Within harmonic transition-state theory on optB88-vdW//rev-vdW-DF2, *CCCHCHCHCC + *O → *CCCHCCHCC + *OH on Ru(10-15) (remark: the same calculation in rev-vdW-DF2 missed its lab check on barriers) is found to have a log10 k_fwd (s⁻¹ per site, unit coverages) at 200 °C of -2.3, a log10 k_fwd (s⁻¹ per site, unit coverages) at 300 °C of 0.4, a log10 k_fwd (s⁻¹ per site, unit coverages) at 400 °C of 2.4 and a log₁₀(k_−1/s⁻¹), reverse step, per site with θ = 1 for each reacting adsorbate, T = 300 °C of 3.3.
Within harmonic transition-state theory on r2SCAN+rVV10//rev-vdW-DF2, *CH3C(O)O + *O → *CH2C(O)O + *OH on Co(0001) (remark: the same calculation in rev-vdW-DF2 missed its lab check on barriers) is found to have a log10 k_fwd (s⁻¹ per site, unit coverages) at 200 °C of 2.6, a log10 k_fwd (s⁻¹ per site, unit coverages) at 300 °C of 4.2, a log10 k_fwd (s⁻¹ per site, unit coverages) at 400 °C of 5.3 and a log₁₀(k_−1/s⁻¹), reverse step, per site with θ = 1 for each reacting adsorbate, T = 300 °C of 7.7.
Within harmonic transition-state theory on optB88-vdW//rev-vdW-DF2, the reaction cyclo[CH(SiCl2)CHCHCHCH]* → cyclo[CH(SiCl)CHCHCHCH]* + Cl* on Si-terminated TiSi(210) (axes b < c < a) (remark: the same calculation in rev-vdW-DF2 missed its lab check on barriers) is found to have a log10(k1/s⁻¹), forward step, T = 200 °C of 11.9, a log10(k1/s⁻¹), forward step, T = 300 °C of 12.1, a log10(k1/s⁻¹), forward step, T = 400 °C of 12.3 and a log₁₀(k_−1/s⁻¹), reverse step, per site with θ = 1 for each reacting adsorbate, T = 300 °C of 11.1.
the surface reaction CHNC(CH3)NC_ads → CH3CNCH_ads + CN_ads over Ir(111) was studied in harmonic transition-state theory on rev-vdW-DF2 (remark: this method missed its lab check on barriers), where its log10(k1/s⁻¹), forward step, T = 200 °C equals -4.2, its log10(k1/s⁻¹), forward step, T = 300 °C equals -1.2, its log10(k1/s⁻¹), forward step, T = 400 °C equals 1.0 and its log₁₀(k_−1/s⁻¹), reverse step, per site with θ = 1 for each reacting adsorbate, T = 300 °C equals 7.4.
H atom transfer from adsorbed CH3NC(CH2)N to the Si-terminated NiSi2(111) surface, leaving CH2NC(CH2)N* was studied in harmonic transition-state theory on r2SCAN+rVV10//rev-vdW-DF2 (remark: the same calculation in rev-vdW-DF2 missed its lab check on barriers), where its log10(k1/s⁻¹), forward step, T = 200 °C equals 0.9, its log10(k1/s⁻¹), forward step, T = 300 °C equals 3.1, its log10(k1/s⁻¹), forward step, T = 400 °C equals 4.6 and its log₁₀(k_−1/s⁻¹), reverse step, per site with θ = 1 for each reacting adsorbate, T = 300 °C equals 6.1.
the reaction Si2H6* → 2 SiH3* on Mo(110) precovered with 8.9 Cl per nm² (1.12 nm² cell) was studied in harmonic transition-state theory on optB88-vdW//rev-vdW-DF2 (remark: the same calculation in rev-vdW-DF2 missed its lab check on clean surfaces' barriers; an adsorbed state may be short-lived; the layer rearranges into a higher form than its reference, and a lower one may exist; only an estimate, as no saddle converged), where its log10(k1/s⁻¹), forward step, T = 200 °C equals -7.5, its log10(k1/s⁻¹), forward step, T = 300 °C equals -4.4 and its log10(k1/s⁻¹), forward step, T = 400 °C equals -2.3.
Within harmonic transition-state theory on RPBE//rev-vdW-DF2, the reaction Hf(N(CH3)2)2(NH3)* → Hf(N(CH3)2)(NH3)* + N(CH3)2* on Hf/N-terminated HfN(100) (remark: the program warned about an electronic state) is found to have a log10(k1/s⁻¹), forward step, T = 200 °C of -0.4, a log10(k1/s⁻¹), forward step, T = 300 °C of 2.0 and a log10(k1/s⁻¹), forward step, T = 400 °C of 3.7.
Within harmonic transition-state theory on optB88-vdW//rev-vdW-DF2, Al(acac)Cl2* → Al(acac)Cl* + Cl* on the Al/Ni-terminated NiAl(110) surface (acac: acetylacetonate) (remark: the same calculation in rev-vdW-DF2 missed its lab check on barriers) is found to have a log10(k1/s⁻¹), forward step, T = 200 °C of 12.8, a log10(k1/s⁻¹), forward step, T = 300 °C of 12.8, a log10(k1/s⁻¹), forward step, T = 400 °C of 12.8, a log₁₀(k_−1/s⁻¹), reverse step, per site with θ = 1 for each reacting adsorbate, T = 300 °C of 11.7 and a common logarithm of the reaction probability per molecule striking the surface from the gas at 300 °C of 0.0.
MoOI2* → MoOI* + I* on the Si-terminated tetragonal MoSi2(112) surface was studied in harmonic transition-state theory on optB88-vdW//rev-vdW-DF2 (remark: the same calculation in rev-vdW-DF2 missed its lab check on barriers; the surface itself rearranges; no saddle, as the path falls straight to the products), where its log10(k1/s⁻¹), forward step, T = 200 °C equals 13.0, its log10(k1/s⁻¹), forward step, T = 300 °C equals 13.1, its log10(k1/s⁻¹), forward step, T = 400 °C equals 13.1 and its log₁₀(k_−1/s⁻¹), reverse step, per site with θ = 1 for each reacting adsorbate, T = 300 °C equals 8.8.
the reaction CHCHCHC* → CHCHC* + CH* on Al/Sc-terminated Al3Sc(111) was studied in harmonic transition-state theory on optB88-vdW//rev-vdW-DF2 (remark: the same calculation in rev-vdW-DF2 missed its lab check on barriers; a much lower path may exist), where its log10(k1/s⁻¹), forward step, T = 200 °C equals -0.8, its log10(k1/s⁻¹), forward step, T = 300 °C equals 1.6, its log10(k1/s⁻¹), forward step, T = 400 °C equals 3.3 and its log₁₀(k_−1/s⁻¹), reverse step, per site with θ = 1 for each reacting adsorbate, T = 300 °C equals 5.0.
the surface reaction CHCCH_ads → CHC_ads + CH_ads at the Ni/Si-terminated (111) surface of NiSi was studied in harmonic transition-state theory on rev-vdW-DF2 (remark: this method missed its lab check on barriers; the barrier may be too low, as DFT didn't follow the whole path), where its log10(k1/s⁻¹), forward step, T = 200 °C equals -6.0, its log10(k1/s⁻¹), forward step, T = 300 °C equals -2.6, its log10(k1/s⁻¹), forward step, T = 400 °C equals -0.3 and its log₁₀(k_−1/s⁻¹), reverse step, per site with θ = 1 for each reacting adsorbate, T = 300 °C equals 2.8.
Pt(CO)2(ads) → Pt(CO)(ads) + CO(ads) on PtSi(011) with Si termination, axes b < a < c was studied in harmonic transition-state theory on optB88-vdW//rev-vdW-DF2 (remark: the same calculation in rev-vdW-DF2 missed its lab check on barriers), where its log10(k1/s⁻¹), forward step, T = 200 °C equals 6.0, its log10(k1/s⁻¹), forward step, T = 300 °C equals 7.1, its log10(k1/s⁻¹), forward step, T = 400 °C equals 7.9 and its log₁₀(k_−1/s⁻¹), reverse step, per site with θ = 1 for each reacting adsorbate, T = 300 °C equals 9.6.
CH3CHOH* → CH2CHOH* + H* on Cu(111) was studied in harmonic transition-state theory on r2SCAN+rVV10//rev-vdW-DF2 (remark: the same calculation in rev-vdW-DF2 missed its lab check on barriers), where its log10(k1/s⁻¹), forward step, T = 200 °C equals 5.6, its log10(k1/s⁻¹), forward step, T = 300 °C equals 7.2, its log10(k1/s⁻¹), forward step, T = 400 °C equals 8.2 and its log₁₀(k_−1/s⁻¹), reverse step, per site with θ = 1 for each reacting adsorbate, T = 300 °C equals 4.7.
Within harmonic transition-state theory on r2SCAN+rVV10//rev-vdW-DF2, the reaction Cu(hfac)(vtms)* → Cu(vtms)* + hfac* on Al-terminated θ-CuAl2(001) precovered with 15.9 Al per nm² (1.83 nm² cell, hfac: hexafluoroacetylacetonate, vtms: vinyltrimethylsilane, SiC5H12) (remark: the same calculation in rev-vdW-DF2 missed its lab check on clean surfaces' barriers; the surface itself rearranges; a bond is so stretched that an adsorbate may be little more than its pieces; an adsorbed state may be short-lived; it may split as it lands; the saddle has no imaginary mode on a rigid slab; may be too fast, as any rise to the separated fragments isn't counted) is found to have a log10(k1/s⁻¹), forward step, T = 200 °C of 12.4, a log10(k1/s⁻¹), forward step, T = 300 °C of 12.4 and a log10(k1/s⁻¹), forward step, T = 400 °C of 12.4.
*CH2C(C)O + *O → *CHC(C)O + *OH on Rh(211) was studied in harmonic transition-state theory on optB88-vdW//rev-vdW-DF2 (remark: the same calculation in rev-vdW-DF2 missed its lab check on barriers), where its log10 k_fwd (s⁻¹ per site, unit coverages) at 200 °C equals -4.9, its log10 k_fwd (s⁻¹ per site, unit coverages) at 300 °C equals -1.8, its log10 k_fwd (s⁻¹ per site, unit coverages) at 400 °C equals 0.4 and its log₁₀(k_−1/s⁻¹), reverse step, per site with θ = 1 for each reacting adsorbate, T = 300 °C equals -2.7.
Within harmonic transition-state theory on r2SCAN+rVV10//rev-vdW-DF2, N–O bond scission of NO* to N* + O* over the Al termination of RuAl(100) (remark: the same calculation in rev-vdW-DF2 missed its lab check on barriers) is found to have a log10(k1/s⁻¹), forward step, T = 200 °C of 12.6, a log10(k1/s⁻¹), forward step, T = 300 °C of 12.6, a log10(k1/s⁻¹), forward step, T = 400 °C of 12.7 and a log₁₀(k_−1/s⁻¹), reverse step, per site with θ = 1 for each reacting adsorbate, T = 300 °C of -3.3.
Within harmonic transition-state theory on optB88-vdW//rev-vdW-DF2, the reaction C2H6* → 2 CH3* on Ni-terminated δ-Ni2Si(100) (axes b < a < c) (remark: the same calculation in rev-vdW-DF2 missed its lab check on barriers) is found to have a log10(k1/s⁻¹), forward step, T = 200 °C of -7.7, a log10(k1/s⁻¹), forward step, T = 300 °C of -4.2, a log10(k1/s⁻¹), forward step, T = 400 °C of -1.8, a log₁₀(k_−1/s⁻¹), reverse step, per site with θ = 1 for each reacting adsorbate, T = 300 °C of -1.0 and a common logarithm of the reaction probability per molecule striking the surface from the gas at 300 °C of -15.7.
SiH2OC(CH3)(CHC(CH3)(O))(a) → SiHOC(CH3)(CHC(CH3)(O))(a) + H(a) on CoSi (100) with Co/Si termination was studied in harmonic transition-state theory on RPBE//rev-vdW-DF2, where its log10(k1/s⁻¹), forward step, T = 200 °C equals 8.6, its log10(k1/s⁻¹), forward step, T = 300 °C equals 9.5 and its log10(k1/s⁻¹), forward step, T = 400 °C equals 10.2.
the fragmentation of surface-bound AlCp(N(CH3)2)2 into Al(N(CH3)2)2 and cyclopentadienyl adsorbates on the aluminum/iridium-terminated (110) facet of IrAl was studied in harmonic transition-state theory on RPBE//rev-vdW-DF2 (remark: the barrier may be too low, as DFT didn't follow the whole path), where its log10(k1/s⁻¹), forward step, T = 200 °C equals 8.9, its log10(k1/s⁻¹), forward step, T = 300 °C equals 9.7, its log10(k1/s⁻¹), forward step, T = 400 °C equals 10.3, its log₁₀(k_−1/s⁻¹), reverse step, per site with θ = 1 for each reacting adsorbate, T = 300 °C equals 4.1 and its common logarithm of the reaction probability per molecule striking the surface from the gas at 300 °C equals -0.9.
Within harmonic transition-state theory on rev-vdW-DF2, BCl2* → BCl* + Cl* on Ni(111) (remark: this method missed its lab check on barriers) is found to have a log10(k1/s⁻¹), forward step, T = 200 °C of 11.4, a log10(k1/s⁻¹), forward step, T = 300 °C of 11.5, a log10(k1/s⁻¹), forward step, T = 400 °C of 11.7 and a log₁₀(k_−1/s⁻¹), reverse step, per site with θ = 1 for each reacting adsorbate, T = 300 °C of 3.9.
Within harmonic transition-state theory on rev-vdW-DF2, bond cleavage in CH3C(C)CH3* yielding CH3C(C)CH2* and H* on the Mo/N-terminated (001) facet of β-phase Mo2N (remark: this method missed its lab check on barriers) is found to have a log10(k1/s⁻¹), forward step, T = 200 °C of 6.3, a log10(k1/s⁻¹), forward step, T = 300 °C of 7.4, a log10(k1/s⁻¹), forward step, T = 400 °C of 8.2 and a log₁₀(k_−1/s⁻¹), reverse step, per site with θ = 1 for each reacting adsorbate, T = 300 °C of 5.4.
the reaction Ta(N(CH3)2)3(NH2)* → Ta(N(CH3)2)3(NH)* + H* on N-terminated ε-TaN(10-11) was studied in harmonic transition-state theory on RPBE//rev-vdW-DF2, where its log10(k1/s⁻¹), forward step, T = 200 °C equals 5.9, its log10(k1/s⁻¹), forward step, T = 300 °C equals 7.2, its log10(k1/s⁻¹), forward step, T = 400 °C equals 8.1 and its log₁₀(k_−1/s⁻¹), reverse step, per site with θ = 1 for each reacting adsorbate, T = 300 °C equals -7.2.
Within harmonic transition-state theory on RPBE//rev-vdW-DF2, *CCCHCC → *CCCCC + *H on the Al/Co-terminated CoAl(110) facet is found to have a log10(k1/s⁻¹), forward step, T = 200 °C of -3.9, a log10(k1/s⁻¹), forward step, T = 300 °C of -0.9, a log10(k1/s⁻¹), forward step, T = 400 °C of 1.2 and a log₁₀(k_−1/s⁻¹), reverse step, per site with θ = 1 for each reacting adsorbate, T = 300 °C of 5.3.
the dissociation of adsorbed SiCl2CH3 into adsorbed CH3 and adsorbed SiCl2 on the Ru/Si-terminated (110) surface of CsCl-type RuSi was studied in harmonic transition-state theory on rev-vdW-DF2 (remark: this method missed its lab check on barriers), where its log10(k1/s⁻¹), forward step, T = 200 °C equals 0.4, its log10(k1/s⁻¹), forward step, T = 300 °C equals 2.5, its log10(k1/s⁻¹), forward step, T = 400 °C equals 3.9 and its log₁₀(k_−1/s⁻¹), reverse step, per site with θ = 1 for each reacting adsorbate, T = 300 °C equals 8.4.
Within harmonic transition-state theory on RPBE//rev-vdW-DF2, the conversion of adsorbed Ti(N(CH3)2)2Cl2 and AlCl3 species into adsorbed Ti(N(CH3)2)2Cl and AlCl4 species on γ-TiAl(110) with Al termination (remark: further bonds break past the saddle) is found to have a log10 k_fwd (s⁻¹ per site, unit coverages) at 200 °C of -0.4, a log10 k_fwd (s⁻¹ per site, unit coverages) at 300 °C of 1.8, a log10 k_fwd (s⁻¹ per site, unit coverages) at 400 °C of 3.4 and a log₁₀(k_−1/s⁻¹), reverse step, per site with θ = 1 for each reacting adsorbate, T = 300 °C of 3.4.
Within harmonic transition-state theory on RPBE//rev-vdW-DF2, *CHNH2 → *CNH2 + *H on the N/Ti-terminated TiN(100) facet is found to have a log10(k1/s⁻¹), forward step, T = 200 °C of 0.5, a log10(k1/s⁻¹), forward step, T = 300 °C of 2.8, a log10(k1/s⁻¹), forward step, T = 400 °C of 4.5 and a log₁₀(k_−1/s⁻¹), reverse step, per site with θ = 1 for each reacting adsorbate, T = 300 °C of 10.8.
the reaction SiHF3* → SiF3* + H* on Si-terminated Mo5Si3(110) was studied in harmonic transition-state theory on r2SCAN+rVV10//rev-vdW-DF2 (remark: the same calculation in rev-vdW-DF2 missed its lab check on barriers; the saddle is mainly another motion than the bond's breaking), where its log10(k1/s⁻¹), forward step, T = 200 °C equals 10.4, its log10(k1/s⁻¹), forward step, T = 300 °C equals 10.6, its log10(k1/s⁻¹), forward step, T = 400 °C equals 10.8, its log₁₀(k_−1/s⁻¹), reverse step, per site with θ = 1 for each reacting adsorbate, T = 300 °C equals 1.4 and its common logarithm of the reaction probability per molecule striking the surface from the gas at 300 °C equals -2.4.
Within harmonic transition-state theory on RPBE//rev-vdW-DF2, the reaction TaF5* + AlH2* → TaF4* + AlH2F* on Al-terminated Al3Ta(110) is found to have a log10 k_fwd (s⁻¹ per site, unit coverages) at 200 °C of 12.3, a log10 k_fwd (s⁻¹ per site, unit coverages) at 300 °C of 12.4, a log10 k_fwd (s⁻¹ per site, unit coverages) at 400 °C of 12.5 and a log₁₀(k_−1/s⁻¹), reverse step, per site with θ = 1 for each reacting adsorbate, T = 300 °C of 4.4.
CH3CH(CH3)OH* → CH3CH(CH3)O* + H* on W(110) was studied in harmonic transition-state theory on r2SCAN+rVV10//rev-vdW-DF2 (remark: the same calculation in rev-vdW-DF2 missed its lab check on barriers), where its log10(k1/s⁻¹), forward step, T = 200 °C equals 11.4, its log10(k1/s⁻¹), forward step, T = 300 °C equals 11.6, its log10(k1/s⁻¹), forward step, T = 400 °C equals 11.8, its log₁₀(k_−1/s⁻¹), reverse step, per site with θ = 1 for each reacting adsorbate, T = 300 °C equals -3.9 and its common logarithm of the reaction probability per molecule striking the surface from the gas at 300 °C equals 0.0.